DFT results

Task: estimate the hybrid DFT (HSE06) result for the (110) surface of ScHfCu (I4mm) (11.1 Å film).
Answer: work function 3.27 eV

Task: estimate the MACE-MPA-0 (machine-learned potential) result for tetragonal MnPdNi₄ (P4mm).
Answer: volume 12.2 Å³/atom

Task: estimate the DFT (PBEsol) result for a (0001) slab of rhombohedral BaPb₃ (R3̄m) (slab thickness = 22.9 Å).
Answer: density of states within about 0.2 eV of the Fermi level 0.514 states/eV per atom

Q: What does GAM give for a (101) slab of tetragonal Fe₃Co₂ (P4/mmm) (slab thickness = 11.0 Å)?
A: The net magnetic moment is 2.45 μB/atom.

Q: What does hybrid DFT (HSE06) give for a (112̄0) slab of rhombohedral Mn₂ZnC (R3̄m) (slab thickness = 8.4 Å) (remark: doubtful)?
A: The work function is 4.09 eV.

Q: What does PET-OMat-S (machine-learned potential) give for the (10-10) surface of CoNi3 (R-3m) (4.9 Å film)?
A: The surface energy is 2.40 J/m2.

Task: estimate the HISS result for HfZrGe2 (Pmc21).
Answer: calculated band gap 0.00 eV

Q: What does HSE06+BSE give for a nanosheet of monoclinic InClBr₂ (C2) (1L nanosheet)?
A: The binding energy of the lowest direct exciton is 1.953 eV and the energy of the lowest bright exciton is 2.838 eV.